Sc6Sb3TeSe2 in C2/m by r²SCAN → states at the Fermi level 0.49 per eV per atom
TiNa2O3 in C2/c by r²SCAN → bulk modulus 77 GPa
NH4AuBr3 in Pmc2_1 by HSE → calculated band gap 0.00 eV
C8H14Cl2N10 in P-1 by r²SCAN+rVV10 → electron mass (at 10° from c) 1.1 m_e, electron mass (at 9° from the normal to the bc plane) 6.1 m_e, electron mass (at 8° from b) 8.9 m_e
Ga3IrSc3Si2 in P-62m, Mössbauer signal from 193Ir nuclei by r²SCAN → isomer shift against Ir metal (Ir) 0.45 mm/s
ordered Mg0.75Zn0.25Pt3 in P4/mmm by r²SCAN → electrons per atom (filled shells, Pt 5d) 9.1, band centre from the Fermi level (filled shells, Pt 5d) -3.34 eV, electrons per atom (filled shells, Zn 3d) 10, band centre from the Fermi level (filled shells, Zn 3d) -7.14 eV
U3NiO10 in P-1 by r²SCAN+U → elastic constant (C44) 68.9 GPa, elastic constant (C55) 69.7 GPa, elastic constant (C66) 78.1 GPa, elastic constant (C14) -12.9 GPa, elastic constant (C15) -5.9 GPa, elastic constant (C16) 2.4 GPa
IrYbSr2O6 in P2_1/c by r²SCAN → plasma frequency 1.06 eV, rms Fermi velocity 1.56 ×10⁵ m/s, resistivity times mean free path 74.4 ×10⁻¹⁶ Ω m², lowest plasma frequency 0.85 eV, highest plasma frequency 1.16 eV, resistivity times mean free path along best axis 62.6 ×10⁻¹⁶ Ω m²
InNi3Ge2 in P6/mmm by r²SCAN → electrons per atom (filled shells, Ge 4s) 1.5, band centre from the Fermi level (filled shells, Ge 4s) -9.39 eV, electrons per atom (filled shells, Ge 4p) 2.9, band centre from the Fermi level (filled shells, Ge 4p) -4.27 eV
MoW2RbO8 in P-3m1 by HSE → sizes of the largest moments within atomic spheres (Mo) 1.66 μB
AlPtZr in P-62m by r²SCAN → bulk modulus 166 GPa
Zn2Rh3Hf in P-3m1 by r²SCAN → bulk modulus 197 GPa